Computed values

Ga₃AsSb₂ (space group P3m1) was studied in r2SCAN+SOC, where its volume equals 26.8 Å³/atom.
Within optB88-vdW, Al2Zr2O7 (space group Fd-3m) is found to have a density of states within about 0.4 eV of the Fermi level of 0.237 states/eV per atom.
ordered Zr₀.₅Ti₀.₅Se₂ (space group P2/m) (+3% equibiaxial strain in (100)) was studied in rVV10, where its lattice constant a equals 5.986 Å, its lattice constant b equals 3.819 Å, its lattice constant c equals 6.618 Å, its density equals 4.995 g/cm³, its mean distance to the nearest neighbour equals 2.648 Å and its shortest distance from Zr to its first shell of neighbours equals 2.727 Å.
Within SevenNet-l3i5 (machine-learned potential), SrBi₂S₆ (space group P-31m) (+2% uniaxial strain parallel to [1-100]) is found to have a volume of 28.4 Å³/atom.
Within optB88-vdW, LaY₃Pd₄O₁₀ (space group Pm) (+2.4% (001) biaxial strain, out-of-plane dimension fixed) is found to have a theoretical band gap of 1.01 eV.
Within DFT-HSE06, MgCd₃SeSTe₂ (space group Pm) is found to have a density of 4.952 g/cm³, a mean distance to the nearest neighbour of 2.633 Å, a lattice constant a of 7.633 Å, a lattice constant b of 4.432 Å, a lattice constant c of 7.637 Å and a β of the conventional cell of 109.2 °.
LaLuV₂O₈ (space group I-4m2) (+0.5% equibiaxial strain in (001)) was studied in r2SCAN+rVV10, where its volume equals 13.9 Å³/atom.
Within DFT (LDA), Ca₂ZrTiO₆ (space group C2/m) (remark: doubtful) is found to have a hole mass (harmonic mean over directions) of 2.155 m_e.
Nb₂MoCo (space group P4/mmm) (+1.2% uniaxial strain parallel to [001]) was studied in DFT-PBEsol, where its net magnetic moment equals 0.18 μB/atom.
BeHgS2 (space group P-4m2) was studied in DFT (LDA), where its theoretical smallest direct gap equals 1.119 eV.
Within DFT (LDA), Pb₂SnSTe₂ (space group P3m1) (+1.6% equibiaxial strain in (0001)) is found to have a volume of 29.5 Å³/atom.
CdZn₃S₂Se₂ (space group R3m) was studied in DFT-PBEsol (remark: doubtful), where its static dielectric constant equals 10.2.
Cs₃LuBrCl₅ (space group P1) was studied in DFT-PBEsol, where its static dielectric constant equals 7.1.
Within LAK, YNi₂Ge (space group P6₃/mmc) is found to have a theoretical band gap of 0.00 eV.
Within DFT-r2SCAN, GeSi₂C₂Sn (space group I-4m2) is found to have a volume of 15.4 Å³/atom.
Ge₂TeSe₄S₂ (space group C2) was studied in rVV10 (remark: without LO-TO splitting), where its highest zone-center phonon frequency equals 287 cm-1.
ordered Cd₀.₂Zn₀.₈S (space group R3m) was studied in Stillinger-Weber (force field) (remark: without LO-TO splitting), where its highest zone-center phonon frequency equals 463 cm-1.
LaNiAl (space group P4/nmm) was studied in DFT-PBEsol, where its lattice constant a equals 4.206 Å, its lattice constant c equals 6.479 Å, its density equals 6.508 g/cm³ and its mean distance to the nearest neighbour equals 2.570 Å.
PdIn₂ (space group I4/mcm) (-1.6% equibiaxial strain in (100)) was studied in MACE-MPA-0 (machine-learned potential), where its energy relative to the unstrained cell equals 3.134 meV/atom and its mean in-plane stress, positive in tension equals -1.522 GPa.
Within DFT-r2SCAN, ZnGeO3 (space group Amm2) (+3% uniaxial strain along [010]) is found to have a volume of 14.4 Å³/atom.
In4N3P (space group Cm) was studied in DFT-PBEsol, where its elastic Debye temperature equals 323.2 K.
TaRhSn (space group F-43m) was studied in DFT-PBEsol, where its lowest optical phonon at the zone centre (negative if imaginary) equals 163.9 cm⁻¹, its mean lattice thermal conductivity at 300 K equals 18.91 W/(m K) and its mean lattice thermal conductivity at 300 K with a single isotope of each element equals 19.26 W/(m K).
Within Tersoff (force field), zinc monoxide (space group P6₃mc) (-0.5% equibiaxial strain in (11-20)) is found to have a volume of 11.8 Å³/atom.
CaZnSi₂N₄ (space group I-4) was studied in DFT-PBEsol (remark: without LO-TO splitting), where its highest zone-center phonon frequency equals 887 cm-1.
Within PET-OMat-S (machine-learned potential), Be3Hg2ZnS6 (space group P3m1) (-1.2% biaxial strain in the (0001) plane) is found to have a lowest optical phonon at the zone centre (negative if imaginary) of -27.29 cm⁻¹.
Within DFT-PBEsol, V3N (space group P6322) (on the lattice of W3N) is found to have a density of states within about 0.2 eV of the Fermi level of 1.046 states/eV per atom.
Within r2SCAN+D3(BJ)-ATM+SOC, RaAl₂Br₆ (space group R3) is found to have a volume of 37.2 Å³/atom.
Mo₂Nb₂CN₃ (space group Pmm2) was studied in DFT-r2SCAN, where its formation energy equals -0.87 eV/atom.
Within r2SCAN0, InAlO3 (space group R3m) (-1.2% biaxial strain in the (11-20) plane) is found to have a theoretical smallest direct gap of 5.388 eV.
Within HISS+SOC, In₂AlGaB₂N₆ (space group P1) is found to have a theoretical band gap of 3.49 eV.
HfSnO₄ (space group I-4m2) was studied in revTPSS, where its formation energy equals -2.61 eV/atom.
AlBr₂I (space group P-1) (pressurized to 6 GPa) was studied in HSE06+D3, where its theoretical smallest direct gap equals 3.874 eV.